Simulation summary

IrPt7 (space group Fm-3m), neutral Pt vacancy (next to 2 Ir and 10 Pt), 32-atom cell
functional: DFT-HSE06
D(E) averaged from about 0.4 eV below to about 0.4 eV above E_F: 1.077 states/eV per atom

HfZrCN (space group P3m1), neutral zirconium-site vacancy (next to 3 C and 3 N), 32-atom cell
functional: DFT-HSE06
D(E) averaged from about 0.4 eV below to about 0.4 eV above E_F: 0.229 states/eV per atom

VNiP (vanadium nickel phosphide) (space group P-62m), neutral nickel-site vacancy, 27-atom cell
functional: DFT (LDA)
D(E) averaged from about 0.4 eV below to about 0.4 eV above E_F: 0.959 states/eV per atom

V₄InC₂Sb (space group P-6m2)
functional: optB88-vdW
D(E) averaged from about 0.4 eV below to about 0.4 eV above E_F: 0.791 states/eV per atom

Pt-Zn compound PtZn₇ (space group Fm-3m), neutral carbon at an interstitial site, 32-atom cell
functional: DFT-HSE06
D(E) averaged from about 0.4 eV below to about 0.4 eV above E_F: 0.233 states/eV per atom

Ca2AgGa6Sn (space group P-4m2)
functional: SG4
D(E) averaged from about 0.4 eV below to about 0.4 eV above E_F: 0.264 states/eV per atom

Pt-Au compound Pt₅Au (space group P4/mmm), gallium incorporated on the platinum sublattice (site 3 of 3), 1 in 20
functional: DFT-PBEsol
D(E) averaged from about 0.4 eV below to about 0.4 eV above E_F: 1.157 states/eV per atom

TiRhPdCu (space group Pmmm), Ta substituting for Ti, 1 in 8
functional: DFT-r2SCAN
D(E) averaged from about 0.4 eV below to about 0.4 eV above E_F: 0.500 states/eV per atom